DFT results

Q: What does DFT (r2SCAN) give for Ba5Sr2Ca (Pmc21)?
A: The volume is 61.3 Å³ per atom.

Task: estimate the DFT (r2SCAN) result for LaMgIrGe2 (I-4m2).
Answer: volume 19.7 Å³ per atom

Q: What does DFT (r2SCAN) give for Fe$_6$SiB$_2$ (Immm)?
A: The volume is 10.0 Å³ per atom.

Q: What does DFT (r2SCAN) give for MgNi$_4$Sb (F$\bar{4}$3m)?
A: The volume is 13.1 Å³ per atom.

Task: estimate the r²SCAN+rVV10 result for LaSb$_3$Se$_6$ (P2$_1$/m).
Answer: volume 28.8 Å³ per atom

Task: estimate the DFT (r2SCAN) result for Ca$_2$MgCu$_6$ (P$\bar{3}$m1).
Answer: volume 17.2 Å³ per atom

Q: What does r²SCAN+U give for Li4AgCrCl8 (Cmmm)?
A: The volume is 19.8 Å³ per atom.

Task: estimate the r²SCAN+rVV10 result for C12H20Cl2PtS2 (P21/c).
Answer: volume 9.8 Å³ per atom